We ran DFT (r2SCAN) on BaCuPdF₆ (barium copper palladium fluoride) (C2) and found that its shortest Cu–F bond length is 1.92 Å, its shortest Pd–F bond length is 2.14 Å and its shortest Ba–F bond length is 2.58 Å.

When Na4NiTeO6 (P-1) is calculated with hybrid DFT (HSE06), the calculated band-gap energy is 3.9 eV.

We ran r2SCAN+U on Ba2NiRuO6 (Fm-3m) and found that its atomic volume is 13 Å^3/atom.

When Rb₃Y₃PuTe₈ (rubidium yttrium plutonium telluride) (R3̄m) is calculated with r2SCAN+rVV10, the mean Bader atomic volume of rubidium is 30.2 Å³, the mean Bader atomic volume of yttrium is 16.5 Å³, the mean Bader atomic volume of plutonium is 22.3 Å³ and the mean Bader atomic volume of tellurium is 50.4 Å³.

We ran DFT (r2SCAN) on the Y-Mn-Pd compound YMn₂Pd₉ (P4/mmm) and found that its net magnetic moment μ is 0.0 μ_B/atom.

We ran r2SCAN+rVV10 on the 119Sn Mössbauer spectrum of Sn₄PSe₃ (P2/c) and found that its average isomer shift relative to CaSnO₃ or SnO₂ is 3.31 mm/s.

When Sc₂SiSe (Cmcm) is calculated with DFT (r2SCAN), the average Sc Bader charge is 1.52 e, the average Si Bader charge is -1.56 e and the average Se Bader charge is -1.47 e.

When Mn2Co4GaSi (R-3m) is calculated with DFT (r2SCAN), the n(Ga 4p) per atom summed over filled states is 2.7, the occupied Ga 4p band centre relative to E_F is -3.84 eV, the n(Si 3p) per atom summed over filled states is 3.2 and the occupied Si 3p band centre relative to E_F is -4.56 eV.